Calculated properties

At the PBE level, monoclinic CoCu(1 0 0) surface [C2/m] (d_slab = 20.6 Å) shows a mean distance to the nearest neighbour of 2.431 Å, a distance between the film's outermost nuclei of 18.63 Å and a shortest distance between two atoms of 2.316 Å. According to PBEsol, monoclinic Ni₂Al₅(1 0 0) surface [C2/m] (d_slab = 4.4 Å) has a mean distance to the nearest neighbour of 2.383 Å, a distance between the film's outermost nuclei of 3.396 Å and a shortest distance between two atoms of 2.285 Å. At the PBEsol level, the (100) surface of RuO2 [P42/mnm] (8.9 Å film) shows a mean distance to the nearest neighbour of 1.911 Å, a distance between the film's outermost nuclei of 8.635 Å and a shortest distance between two atoms of 1.890 Å. According to PBEsol, trigonal LaAgZnAs₂(11-20) surface [P3m1] (d_slab = 4.3 Å) has a mean distance to the nearest neighbour of 2.597 Å, a distance between the film's outermost nuclei of 2.546 Å and a shortest distance between two atoms of 2.452 Å. At the r²SCAN level, the (100) surface of NaZnSb [P4/nmm] (6.6 Å film) shows a mean distance to the nearest neighbour of 2.814 Å, a distance between the film's outermost nuclei of 4.908 Å and a shortest distance between two atoms of 2.594 Å. At the PBE level, rhombohedral HfZrC₂(11-20) surface [R-3m] (d_slab = 8.3 Å) shows a mean distance to the nearest neighbour of 2.255 Å, a distance between the film's outermost nuclei of 6.489 Å and a shortest distance between two atoms of 2.188 Å. At the r²SCAN level, the (10-10) surface of Mg2Sc [P63/mmc] (5.5 Å film) shows a mean distance to the nearest neighbour of 3.114 Å, a distance between the film's outermost nuclei of 3.562 Å and a shortest distance between two atoms of 3.062 Å. According to PBE, orthorhombic WGeSi(1 0 0) surface [Cmmm] (d_slab = 7.0 Å) has a mean distance to the nearest neighbour of 2.560 Å, a distance between the film's outermost nuclei of 5.104 Å and a shortest distance between two atoms of 2.498 Å. According to PBE+D3(BJ), a 2D sheet of trigonal HfSeTe [P3m1] (2L) has a mean distance to the nearest neighbour of 2.735 Å, a height between the outermost atoms of 9.768 Å and a mean spacing of the layers of 6.394 Å. According to PBEsol, orthorhombic ZrWSi(0 1 0) surface [Ima2] (d_slab = 12.5 Å) has a mean distance to the nearest neighbour of 2.566 Å, a distance between the film's outermost nuclei of 11.19 Å and a shortest distance between two atoms of 2.356 Å. At the r2SCAN+D3(BJ) level, a 2D sheet of tetragonal SrBiS₂F [P4/nmm] (1-layer) shows a mean distance to the nearest neighbour of 2.548 Å, a height between the outermost atoms of 10.77 Å and a lattice constant a of 4.021 Å. At the r²SCAN level, the (100) surface of alpha-cristobalite-like CO2 [P41212] (6.0 Å film) shows a mean distance to the nearest neighbour of 1.284 Å, a distance between the film's outermost nuclei of 5.314 Å and a shortest distance between two atoms of 1.179 Å. According to PBE, tetragonal PdPb₂(1 0 1) surface [I4/mcm] (d_slab = 6.8 Å) has a mean distance to the nearest neighbour of 2.846 Å, a distance between the film's outermost nuclei of 5.003 Å and a shortest distance between two atoms of 2.798 Å. At the PBE+D3(BJ) level, a 2D sheet of 1T-TaSe₂ (1-layer) shows a mean distance to the nearest neighbour of 2.599 Å, a height between the outermost atoms of 3.334 Å and a lattice constant a of 3.454 Å. According to PBE, monoclinic W₂MoSi₄Ge₂(0 0 1) surface [C2] (d_slab = 6.7 Å) has a mean distance to the nearest neighbour of 2.534 Å, a distance between the film's outermost nuclei of 4.969 Å and a shortest distance between two atoms of 2.447 Å. According to PBE, monoclinic KMnS₂(0 0 1) surface [C2/c] (d_slab = 9.7 Å) has a mean distance to the nearest neighbour of 2.447 Å, a distance between the film's outermost nuclei of 9.050 Å and a shortest distance between two atoms of 2.111 Å.